Q: What does r²SCAN + spin-orbit coupling give for monoclinic Ni2Pt (space group C2/m, monoclinic)?
A: The magnetic anisotropy constant is 4.14 MJ/m³, the magnetic anisotropy energy is 0.48 meV per magnetic atom, the magnetic anisotropy field is 16 T, the magnetic hardness parameter is 3.60, the bound on the energy product is 80 kJ/m³ and the spin magnetisation is 0.63 T.

Task: estimate the r2SCAN meta-GGA result for orthorhombic SrCoNi (space group Imma, orthorhombic).
Answer: site moments (Sr) -0.10 μB, site moments (Ni) 0.33 μB and site moments (Co) 1.81 μB